Calculated properties

formula & symmetry & method & result \\
\hline
Pu2O2S & P-3m1 & r2SCAN & in-plane (ab) electron effective mass 7.7 mₑ; effective electron mass in the c direction 1.9 mₑ \\
B3AsO6 & No. 15 & r2SCAN & effective electron mass in the c direction 1.6 mₑ; electron effective mass m* parallel to the reciprocal axis a* 1.7 mₑ; effective mass of electrons along the crystallographic b axis 2.6 mₑ \\
K2VO6P & No. 14 & r2SCAN & effective electron mass at 10° to the c direction 29 mₑ \\
cadmium rhodium neptunium oxide Cd2RhNpO8 & No. 65 & r2SCAN & effective mass of electrons along the crystallographic b axis 48 mₑ \\